formula & theory & remark & thermodynamic energy threshold E_thr at 0 K [eV] \\
\hline
dissociative (e,2e) ionization of gas-phase SiCl2(AsH3) to AsH3⁺ and neutral SiCl2 & r²SCAN-D4//ωB97X-D3(BJ) & not checked against measurements & 9.98 \\
gas-phase dissociative electron attachment e⁻ + SiMeBr3 → SiMeBr2 + Br⁻ & r²SCAN-D4//ωB97X-D3(BJ) & not checked against measurements & 0.53 \\